Computed values

compound & symmetry & system & theory & remark & result \\
\hline
La3NiIr2Zn3 & P-62m & - & optB88-vdW & - & density of states within about 0.4 eV of the Fermi energy 0.572 states/eV per atom \\
tetragonal Ti$_2$Ga$_5$ & P4/mbm, tetragonal & - & r2SCAN & - & density of states within about 0.4 eV of the Fermi energy 0.518 states/eV per atom \\
Ti8RuIr15Al8 & I-4m2 & - & r2SCAN & - & density of states within about 0.4 eV of the Fermi energy 0.244 states/eV per atom \\
monoclinic La$_3$SnO$_3$ & C2/m, monoclinic & Sn-site In, 1 in 4 & GAM & doubtful: the average over energy may be far from the value at the Fermi level itself, and can even change the other way & density of states within about 0.4 eV of the Fermi energy 0.293 states/eV per atom \\
omega-phase Ti & - & substitutional Pt dopant (14-fold site), 1 in 36 & HSE06 & - & density of states within about 0.4 eV of the Fermi energy 0.635 states/eV per atom \\
tetragonal NbNi$_2$Zn$_3$ & P4/mmm, tetragonal & - & MS-B86bl & - & density of states within about 0.4 eV of the Fermi energy 0.534 states/eV per atom \\
hexagonal Nb$_2$MoN$_3$ & P$\bar{6}$m2, hexagonal & neutral Mo monovacancy, 48-atom cell & r2SCAN & - & density of states within about 0.4 eV of the Fermi energy 0.313 states/eV per atom \\
cubic Ca$_3$InO & Pm$\bar{3}$m, cubic & Ca-site Na, 8.33% Na & PBEsol & - & density of states within about 0.4 eV of the Fermi energy 0.510 states/eV per atom \\
monoclinic Pt$_3$In & C2/m, monoclinic & neutral H in an interstitial position, 32-atom cell & PBEsol & - & density of states within about 0.4 eV of the Fermi energy 0.600 states/eV per atom \\
trigonal Sc$_6$PdSi$_2$ & P31m, trigonal & neutral Pd on the Sc site (4-fold site), 27-atom cell & HSE06 & - & density of states within about 0.4 eV of the Fermi energy 0.737 states/eV per atom \\
rhombohedral Al$_8$C$_3$N$_4$ & R$\bar{3}$m, rhombohedral & - & HISS & - & density of states within about 0.4 eV of the Fermi energy 0.057 states/eV per atom \\
orthorhombic Fe$_4$PtPd$_3$ & Cmmm, orthorhombic & neutral Pd monovacancy (site 2 of 3), 32-atom cell & BEEF-vdW & - & density of states within about 0.4 eV of the Fermi energy 0.778 states/eV per atom; spin polarization ratio near the Fermi energy -60.57 %; total spin moment per cell 51.36 μB; max. atomic spin moment m$_s$ 2.917 μB \\